First-principles data

| crystal | symmetry | case | theory | remark | result |
|---|---|---|---|---|---|
| the reaction Zr(MeCp)2(CH3)* → Zr(MeCp)(CH3)* + (MeCp)* on Si-terminated ZrSi2(021) (axes c < a < b) | - | - | RPBE//rev-vdW-DF2 | this method puts whole depositions too far uphill | reaction energy with each species adsorbed separately -0.31 eV |
| the reaction TiF4(g) + 7/2 SiHCl3(g) + 4 H2(g) → TiSi2(s) + SiHF3(g) + 1/2 SiF2(g) + 21/2 HCl(g) | - | - | optB88-vdW//rev-vdW-DF2 | this method missed its lab check, putting depositions too far uphill | ΔE_elec of reaction 8.36 eV; reaction free energy ΔG(T = 200 °C, pi = 1 bar for each gas) 5.98 eV; reaction free energy ΔG(T = 300 °C, pi = 1 bar for each gas) 5.49 eV; reaction free energy ΔG(T = 400 °C, pi = 1 bar for each gas) 5.01 eV |
| reaction AlH3(N(CH3)3)* → AlH3* + N(CH3)3* on Al/Ir-terminated IrAl(110) precovered with 2.9 CH2CHCH2 per nm² | - | A = 1.02 nm² | harmonic transition-state theory on rev-vdW-DF2 | this method missed its lab check on clean surfaces' barriers; the barrier may be far too high, as the path may not begin at the reactant's lowest pose; only an estimate, as no saddle converged; may be too fast, as any rise to the separated fragments isn't counted | log10 of the reactive uptake coefficient at 300 °C, excluding site blocking by the layer 0.0 |
| substitutionally doped 2H-WS2 (P63/mmc, F on S, site fraction 6.25%, N_F = 2.3×10²¹ cm⁻³) | - | bulk, supercell with neutral dopants, fixed undoped r2SCAN+rVV10 lattice, Wyckoff site symmetry m, spin-orbit coupling omitted | LAK on r²SCAN+rVV10 geometries | not checked against measurements; another form is close in energy, and other methods may prefer it | energy of the conduction-band valley at fractional position 0.25 along the K→H line relative to the conduction-band minimum, undoped host 0.164 eV; change upon doping in the energy offset from the CBM of the conduction valley at fractional position 0.25 on the path from K to H -0.009 eV |
| dissociation of adsorbed (CH3)3CNH2 into adsorbed CH3C(CH2)(CH3)NH2 and H on NH-precovered Ru(0001) (7.9 NH per nm²) | - | A = 1.02 nm² | r²SCAN+rVV10//rev-vdW-DF2 | the same calculation in rev-vdW-DF2 missed its lab check on clean surfaces' barriers; any barrier to entering the layer is left out | saddle-point energy with respect to the gaseous reactant -0.32 eV |
| Cl–H bond scission of HCl* to Cl* + H* over Rh(100) | - | - | RPBE//rev-vdW-DF2 | no saddle, as the path falls straight to the products; a reactant or product has no intact minimum | highest energy on the proposed pathway, relative to the vapor-phase reactant 0.03 eV |
| wurtzite GaN with Zn on 8.33% of the cation sites and Ti on 8.33% of the cation sites | - | (0001) film at +2% biaxial strain, one quasi-random Ga40Zn4Ti4N48 cell, lowest unconstrained path found for polarization reversal in 48 formula units | HSE06 on r²SCAN+rVV10 geometries | not checked against measurements | switching barrier Eb 88.3 meV per formula unit |
| Cu | Fm-3m, No. 225 | brittle cleavage along a (100) sheet of Mo solutes occupying Cu lattice sites, molybdenum sheet concentration 3.92/nm², equivalent to 1 in every 4 primitive planar cells, neutral supercell, split at an interlayer distance of 1.79 Å | RPBE on rescaled r²SCAN geometries | not checked against measurements | Griffith work of fracture after relaxation (both fracture surfaces together) 2.86 J m-2 |
| gallium zinc oxide (amorphous, 1 Ga per 1 Zn) | - | O atom (bonded to 1 Ga and 2 Zn; 3.23 Å from the defect) at interstitial H (charge +1; as a hydroxyl; nearest metals Ga at 2.4 Å, Ga at 2.5 Å, Ga at 2.6 Å, Zn at 2.9 Å and Zn at 3.1 Å) | r2SCAN | not checked against measurements; a learned potential made the glass; includes a lasting rearrangement of the glass; without the cell's charged background, about 0.2 eV higher per unit of positive charge; with the core hole its sign may differ | initial-state O 1s core-level binding energy shift relative to the O average in the defect-free film -0.40 eV; O 1s binding energy shift in the initial-state approximation, relative to the same atom without the defect -0.06 eV |
| 4H-SiC | - | chromium atom occupying a carbon lattice site (Cr_C), 4H polytype, quasi-cubic C site, neutral charge state with 2 unpaired electrons, Cr relaxed off-site into an interstitial–vacancy-like pair, defect concentration 1 × 10²⁰ cm⁻³, directionally averaged | PBEsol (partly with r²SCAN force constants) + T-matrix and Boltzmann transport | the same calculation in r2SCAN missed its lab check; leaves out scattering by the defect's spin or reorientation; from a small supercell, whose images affect the defect strongly | phonon thermal conductivity at 200 K 247 W/(m K); phonon thermal conductivity at 400 K 110 W/(m K); phonon thermal conductivity at 600 K 76.4 W/(m K) |
| amorphous In-Ga-Zn oxide (In:Ga:Zn = 1:1:2) | - | In atom (with a share of the trapped electrons; neighbours O at 2.10, 2.20 and 2.21 Å; nearest metal In at 2.86 Å; 1.7 Å from the defect) at an O vacancy with one H 3.1 Å away (charge -1; as H on metal; the missing O was bonded to 1 In, 1 Ga and 2 Zn; the metals nearest to the vacant site are In at 1.7 Å, In at 2.1 Å, Zn at 2.2 Å, Ga at 2.7 Å and Zn at 3.2 Å) | LAK ΔSCF on r²SCAN geometries | not checked against measurements; a learned potential made the glass; metals trap two of the electrons, and in HSE06 such forms are almost never as stable as charge +1; includes a lasting rearrangement of the glass; without the cell's charged background, about 0.2 eV higher per unit of positive charge | ΔBE(In 3d) relative to the In mean in the defect-free film -0.18 eV |
| (0001)-oriented wurtzite-type Al0.67Sc0.33N between Ru(0001) electrodes at zero bias | - | 8 cation planes thick, ordered alloy with zigzag chains of the rarer cation, hcp Ru strained to fit the film, abrupt single-domain model, with 1/3 N added for each outermost cation at its top interface, polarized toward the top interface | r²SCAN+rVV10 | not checked against measurements | fraction of the bulk out-of-plane polarization retained at the center of the film 102 % |
| indium zinc oxide (amorphous, 1 In per 3 Zn) | - | Zn atom (bonded to 4 O at 1.89 to 2.08 Å) (the lower in coupling of 2 such), no defects, quench #6 | r2SCAN | such values missed their lab check; a learned potential made the glass | electric quadrupole interaction constant C_Q(⁶⁷Zn) -24.1 MHz; quadrupolar asymmetry parameter ηQ 0.42 |
| the reaction Si2Cl6* → 2 SiCl3* on Ni-terminated δ-Ni2Si(100) (axes b < a < c) precovered with 1.9 CH2CHCH2 per nm² | - | 1.05 nm² cell | RPBE//rev-vdW-DF2 | the barrier may be too high, as the path starts above the reactants' lowest state; the layer rearranges into a higher form than its reference, and a lower one may exist; the reactant is unbound in this method, so this means little | ETS − EIS, with the adsorbed reactant as initial state 2.00 eV |
| polar orthorhombic (Pca21) Hf0.75Zr0.25O2 with Ti on 3.12% of the cation sites | - | stress-free, one quasi-random Hf23Zr8TiO64 cell, uniform polarization reversal with oxygen crossing the cation planes, through Pbcm | LDA | the same calculation in r2SCAN+rVV10 missed its lab check; real films switch at far lower fields | Ec,int from the path's maximum slope, forward direction 16.7 MV/cm; intrinsic Ec from the steepest slope of the path (backward) 16.8 MV/cm |
| Mg at the Ir(111)/bcc Ta(110) coincidence interface | - | one impurity atom per 0.77 nm², near-coincidence match of 6:5 surface cells, in-plane rotation 19.5°, misfit accommodated by straining the tantalum 0.8% and -1.3% | RPBE | the same calculation in r2SCAN missed its lab check; an idealized interface, with no sites tried inside the Ta; the conductor would break within itself first | free-surface minus interface segregation energy per solute atom (Rice-Wang, negative = embrittling), with the solute on the Ta fracture surface 0.45 eV |
| rearranged amorphous Al2O3 with OH, then modified by replacing OH with F (5.4 per nm²) | - | recoil ejection of AlF from the surface, outward-normal kick to the whole AlF group incl. shared ligands, 3 Al-O and 1 F-Al bonds to the surface, Al 2.24 Å below the highest atom, 1.11 nm² cell, 0 K, one trajectory, 21.57 eV recoil | r²SCAN molecular dynamics | a learned potential made the glass | rise in potential energy 52.05 fs into the simulation 12.35 eV; rise in potential energy 75.19 fs into the simulation 13.92 eV |
| amorphous InGaZnO_x (In/Ga/Zn molar ratio 4/1/1) | - | O atom (bonded to 2 In and 2 Zn; 3.33 Å from the defect) at an O vacancy holding two H (charge +2; as one H on metal and a hydroxyl; the missing O was bonded to 4 In; nearest metals In at 2.1 Å, In at 2.3 Å, In at 2.5 Å, In at 2.6 Å and Ga at 3.3 Å) | HSE06 on r²SCAN geometries | such values missed their lab check; a learned potential made the glass | ¹⁷O quadrupolar coupling constant C_Q -1.81 MHz |
| reaction Ir(MeCp)(chd)* → Ir(MeCp)* + chd* on Ir(211) precovered with 7.7 NH per nm² | - | 1.82 nm² cell, chd: 1,3-cyclohexadiene | RPBE//rev-vdW-DF2 | an adsorbate's ring lies on the surface, and has nearly left its metal; the barrier may be far too high, as the path may not begin at the reactant's lowest pose; a lower path may have been missed; DFT didn't follow the whole path; the reactant is unbound in this method, so this means little | ETS − EIS, with the adsorbed reactant as initial state 1.86 eV |
| gaseous MoOCl2 | - | name: dichlorooxomolybdenum | binary-encounter-Bethe (BEB) theory on G0W0 levels//ωB97X-D3(BJ) | not checked against measurements | σ_ion (total, electron impact, 10 eV) 0.0224 Å²; σ_ion (total, electron impact, 12 eV) 0.239 Å²; σ_ion (total, electron impact, 15 eV) 1.72 Å²; σ_ion (total, electron impact, 20 eV) 4.84 Å²; σ_ion (total, electron impact, 30 eV) 8.86 Å²; σ_ion (total, electron impact, 50 eV) 12.1 Å² |
| amorphous InGaZnO_x (In/Ga/Zn molar ratio 3/2/1) | - | O atom (bonded to 3 In; 3.67 Å from the defect) at an O vacancy (charge +2; the missing O was bonded to 4 In; nearest metals In at 2.3 Å, In at 2.4 Å, In at 2.6 Å, In at 2.7 Å and Ga at 3.3 Å) | r2SCAN | not checked against measurements; a learned potential made the glass; the structure isn't a minimum in HSE06; without the cell's charged background, about 0.2 eV higher per unit of positive charge; with the core hole its sign may differ | initial-state O 1s core-level binding energy shift relative to the O average in the defect-free film 0.16 eV; O 1s binding energy shift in the initial-state approximation, relative to the same atom without the defect 0.22 eV |
| (-111) surface of β-ZrF4 | - | reaction ZrH2* + 2 F* → Zr vacancy + ZrH2F2(g) at a top Zr atom (originally bonded to 6 F), cell area 1.80 nm² | r²SCAN+rVV10 | not checked against measurements | energy required for desorption of the etch product 2.87 eV |
| W2N | I41/amd, No. 141 | free-standing [100] nanowire (d = 0.8 nm), 18-atom W12N6 repeat unit | RPBE on rescaled r²SCAN geometries | this method missed its lab check on elements' work functions; partly reconstructed from the ideal cut | work function Φ 4.01 eV |
| bare m-HfO2(001) surface | - | surface Hf atom (bonded to 5 O, and to N of the adsorbate; 0.8 Å below the adsorbate-free surface's top heavy atom) beside intact adsorbed NH3, surface coverage 0.95 nm⁻² | r²SCAN ΔSCF on r²SCAN+rVV10 geometries | its lab check passed, but had no case like this; the surface is metastable, as it has a lower form; its calibration, in a metal, may not carry over; less sure for a transition metal in a compound | Hf 4f7/2 binding energy (referenced to the vacuum level of the adsorbate-free surface, calibrated to one measured line) 22.13 eV |